DFT results

AMSET (r²SCAN's bands fitted to HSE06's, with spin-orbit coupling) run on AgInMg₂S₄ (space group Pmn2₁, no. 31), temperature: 300, bands: hse06, carriers: holes, doping: 19 finished: hole mobility at room temperature (AMSET) = 10.7 cm² V⁻¹ s⁻¹, hole drift mobility along the second-best axis at room temperature from AMSET = 5 cm² V⁻¹ s⁻¹, fraction of hole scattering due to polar phonons in the pure crystal at room temperature = 82 %, hole POP scattering rate at room temperature (undoped crystal) = 91.2 per ps, AMSET-calculated mobility at room temperature for a hole concentration of 10¹⁹ cm⁻³ = 8 cm² V⁻¹ s⁻¹, AMSET electrical conductivity at room temperature for a hole concentration of 10¹⁹ cm⁻³ = 13 S/cm
AMSET (r²SCAN's bands fitted to HSE06's, with spin-orbit coupling) run on Mg₂S₄SeZn₃ (space group I4̄m2, no. 119) finished: hole mobility at room temperature (AMSET) = 17.7 cm² V⁻¹ s⁻¹, thermoelectric power from AMSET for 10¹⁹ holes/cm³ at room temperature = 441 μV/K, AMSET electrical conductivity at room temperature for a hole concentration of 10¹⁹ cm⁻³ = 22 S/cm, hole drift mobility along the second-best axis at room temperature from AMSET = 22 cm² V⁻¹ s⁻¹, AMSET-calculated mobility at room temperature for a hole concentration of 10¹⁹ cm⁻³ = 14 cm² V⁻¹ s⁻¹, hole POP scattering rate at room temperature (undoped crystal) = 68.2 per ps
AMSET (r²SCAN's bands fitted to HSE06's, with spin-orbit coupling) run on wurtzite-stannite Cu₂MgS₄Si finished: hole mobility at room temperature (AMSET) = 36.7 cm² V⁻¹ s⁻¹, maximum p-type power factor at room temperature from AMSET = 7.7 μW/(cm K²), thermoelectric power from AMSET for 10¹⁹ holes/cm³ at room temperature = 325 μV/K, AMSET electrical conductivity at room temperature for a hole concentration of 10¹⁹ cm⁻³ = 34 S/cm, peak p-type ZT at room temperature with an assumed lattice thermal conductivity = 0.18, hole drift mobility along the second-best axis at room temperature from AMSET = 20 cm² V⁻¹ s⁻¹